First-principles data

Zn substituting for Al (site 1 of 2) in Al2TiO5 (Cmc21) (1 in 12) was studied in HSE06 (remark: doubtful: it includes the strain energy of another functional's geometry), where its energy of substitution equals 6.8 eV.
In3Ga5Sb8 (P-4m2) was studied in HSE06, where its calculated largest spacing between adjacent energy levels near the Fermi level equals 0.397 eV and its calculated energy gap between occupied and unoccupied states equals 0.397 eV.
An indium-for-magnesium substitution (In_Mg) in Mg₂TaPd₉ (P4/mmm, tetragonal) (1 of 8 replaced) was studied in r²SCAN, where its unit cell dimension a equals 3.930 Å, its lattice constant c equals 11.88 Å, its mean distance between the dopant and its 12 nearest neighbours equals 2.821 Å and its atomic volume change ΔΩ/Ω0 equals 0.449 %.
Within HSE06, a neutral vacancy on the sulfur sublattice (V_S) (site 3 of 4) in ZrMoS₄ (P-3m1, trigonal) (48-atom host supercell) is found to have an electronic density of states near the Fermi level (within about 0.4 eV) of 0.209 states/eV per atom.